First-principles data

TiVSi2 [Pmm2] / LDA / cell volume per atom 13 A^3/atom
HfTiN2 [P4/mmm], pressurized to 4 GPa / PET-OMat-S (machine-learned potential) / cell volume per atom 11 A^3/atom